Compound	System	Method	Remark	Thermodynamic energy threshold E_thr at 0 K [eV]
dissociative ionization of gaseous GeH2(AsH3) by electron impact to give GeH2 + AsH3⁺ + 2 e⁻	-	ωB97M-V//ωB97X-D3(BJ)	not checked against measurements	10.31
fragmentation of an isolated IrI(CO)2 molecule into IrI(CO)⁻ and CO upon electron attachment	-	PBE0-D3(BJ)//ωB97X-D3(BJ)	not checked against measurements	-0.57
dissociative electron capture by gaseous CoHCl to give CoH⁻ and atomic chlorine	-	B2GP-PLYP-D3(BJ)//ωB97X-D3(BJ)	not checked against measurements; a ground state's spin is unsure	3.76
electron-impact ion-pair formation from gas-phase MnH(CO)4 giving Mn(CO)4⁺ and H⁻	-	PBE0-D3(BJ)//ωB97X-D3(BJ)	not checked against measurements; a ground state's spin is unsure	9.05
the gas-phase ion-pair formation e⁻ + In(SiCl3)Cl2 → In(SiCl3)Cl⁺ + Cl⁻ + e⁻	-	B2GP-PLYP-D3(BJ)//ωB97X-D3(BJ)	not checked against measurements	7.27
gas-phase dissociative electron attachment e⁻ + SiF3(OiPr) → SiF3 + OiPr⁻	-	r2SCAN-D4//ωB97X-D3(BJ)	not checked against measurements	3.48
electron-impact ion-pair formation from gas-phase ClF5 giving ClF4⁺ and F⁻	-	ωB97M-V//ωB97X-D3(BJ)	not checked against measurements	9.41
gas-phase ion-pair formation e⁻ + CuCp(CO) → Cu(CO)⁺ + Cp⁻ + e⁻	-	PBE0-D3(BJ)//ωB97X-D3(BJ)	not checked against measurements	8.70
gas-phase ion-pair formation e⁻ + MoCp(NH2) → MoCp⁺ + NH2⁻ + e⁻	-	r2SCAN-D4//ωB97X-D3(BJ)	not checked against measurements	9.48
gas-phase dissociative ionization e⁻ + Al(NMe2) → Al + NMe2⁺ + 2 e⁻	-	B2GP-PLYP-D3(BJ)//ωB97X-D3(BJ)	not checked against measurements; a ground state's spin is unsure; the ion is taken intact, though it has a lower isomer	12.59
gas-phase ion-pair formation e⁻ + AlMe2(dmp) → AlMe2⁻ + dmp⁺ (rearranged) + e⁻	dmp: 3-dimethylaminopropyl	r2SCAN-D4//ωB97X-D3(BJ)	not checked against measurements	8.49
gas-phase dissociative electron attachment e⁻ + 1-C6H12 → CH2CHCH2CH2CH2⁻ + CH3	parent molecule: 1-hexene	CCSD(T)//ωB97X-D3(BJ)	not checked against measurements	3.64
gas-phase dissociative electron attachment e⁻ + AlCl(OMe) → AlCl⁻ + OCH3	-	ωB97M-V//ωB97X-D3(BJ)	not checked against measurements	2.57
the gas-phase dissociative ionization e⁻ + BCl3(NMe3) → BCl3 + NMe3⁺ + 2 e⁻	-	r2SCAN-D4//ωB97X-D3(BJ)	not checked against measurements	8.69
gas-phase ion-pair formation e⁻ + SnMe2I2 → SnMeI2⁻ + CH3⁺ + e⁻	-	CCSD(T)//ωB97X-D3(BJ)	not checked against measurements	9.36
gas-phase DEA reaction e⁻ + ScCl → Sc + Cl⁻	-	ωB97M-V//ωB97X-D3(BJ)	not checked against measurements; a ground state's spin is unsure; spin-contaminated	0.93
the gas-phase ion-pair formation e⁻ + ScCl2(OMe) → ScCl(OMe)⁺ + Cl⁻ + e⁻	-	B2GP-PLYP-D3(BJ)//ωB97X-D3(BJ)	not checked against measurements	8.11
dissociative electron capture by gaseous SnF2(NH2) to give SnF(NH2)⁻ and atomic fluorine	-	B2GP-PLYP-D3(BJ)//ωB97X-D3(BJ)	not checked against measurements	2.32
DEA reaction of an isolated Ru(NH2) molecule yielding Ru⁻ and neutral NH2	-	ωB97M-V//ωB97X-D3(BJ)	not checked against measurements; an atom's spin-orbit lowering may be too small	1.87
dissociative ionization of gaseous InH3(PH3) by electron impact to give InH3 + PH3⁺ + 2 e⁻	-	B2GP-PLYP-D3(BJ)//ωB97X-D3(BJ)	not checked against measurements	10.13
gas-phase ion-pair formation e⁻ + ZnMe(tBu) → Zn(tBu)⁺ + CH3⁻ + e⁻	-	PBE0-D3(BJ)//ωB97X-D3(BJ)	not checked against measurements	9.48
the gas-phase dissociative electron attachment e⁻ + Sn(allyl)Cl3 → Sn(allyl)Cl2 + Cl⁻	-	PBE0-D3(BJ)//ωB97X-D3(BJ)	not checked against measurements	0.00
the gas-phase dissociative electron attachment e⁻ + SiMe2Ph → SiMe2⁻ + Ph	-	PBE0-D3(BJ)//ωB97X-D3(BJ)	not checked against measurements	2.77
SH + O⁻ channel of DEA to gaseous S(O)H	-	B2GP-PLYP-D3(BJ)//ωB97X-D3(BJ)	not checked against measurements	2.71